Computed values

Be2ZrH2 in P6/mmm, No. 191 by r²SCAN → net magnetic moment 0.0 μB/atom
CuTiSb in F-43m, No. 216 by r2SCAN+rVV10 → net magnetic moment 0.0 μB/atom
Zr3SiC2 in P63/mmc by r²SCAN → net magnetic moment 0.0 μB/atom
SrSnO3 in Imma by HSE → net magnetic moment 0.0 μB/atom
Zn3K2O4 in C2/c, No. 15 by r²SCAN → net magnetic moment 0.0 μB/atom
VNa5S4Cl2 in Amm2, No. 38 by r2SCAN+rVV10 → net magnetic moment 0.0 μB/atom
half-Heusler SnCoTa in F-43m, No. 216 by r²SCAN → net magnetic moment 0.0 μB/atom
ice XIc (water) by r²SCAN → net magnetic moment 0.0 μB/atom
NiCs2I4 in P4/mmm, No. 123 by r2SCAN+rVV10 → net magnetic moment 0.0 μB/atom
Cd2Yb in P63/mmc, No. 194 by r²SCAN → net magnetic moment 0.0 μB/atom
rhombohedral PrOF by r2SCAN+rVV10 (remark: 4f moments left out) → net magnetic moment 0.0 μB/atom
BiMgPo in R-3m, No. 166 by r2SCAN+rVV10 → net magnetic moment 0.0 μB/atom
L10 PdNi in P4/mmm, No. 123 by r²SCAN → net magnetic moment 0.6 μB/atom
Li3SbS3 in R3m by HSE → net magnetic moment 0.0 μB/atom
NaLiSc2O4 in R-3m by r²SCAN → net magnetic moment 0.0 μB/atom
Zn4BaLi7 in P-3m1, No. 164 by r²SCAN → net magnetic moment 0.0 μB/atom
Ti2Zr in P6/mmm, No. 191 by GGA-PBEsol → net magnetic moment 0.0 μB/atom
sodium orthonitrate in Cm, No. 8 by r²SCAN → net magnetic moment 0.0 μB/atom
arsenic oxychloride in P21, No. 4 by r²SCAN → net magnetic moment 0.0 μB/atom
LiLaTi2O6 in R3 by r²SCAN → net magnetic moment 0.0 μB/atom
Ge3As2S3 in Pmn21, No. 31 by r2SCAN+rVV10 → net magnetic moment 0.0 μB/atom
CdIn3Sb4 in P-43m by GGA-PBEsol → net magnetic moment 0.0 μB/atom
LiGaAl in I4mm by r²SCAN → net magnetic moment 0.0 μB/atom
SnSrSeS in Pmm2, No. 25 by r2SCAN+rVV10 → net magnetic moment 0.0 μB/atom